Simulation summary

We ran AMSET (on r2SCAN's bands) on CsLaCdTe$_{3}$ [No. 63] and found that its mobility of electrons in the cell is 17.4 cm²/(V s) and its mobility of holes in the cell is 9.2 cm²/(V s).
We ran r2SCAN+rVV10 on V$_{2}$O$_{3}$(SeO$_{4}$)$_{2}$ [No. 15] and found that its formation energy is -1.47 eV per atom.
When KLiF2 [C2/c] is calculated with r2SCAN, the computed band gap is 7.35 eV.
We ran r2SCAN on CrTa2S6 [P-31m] and found that its bulk modulus is 83 GPa.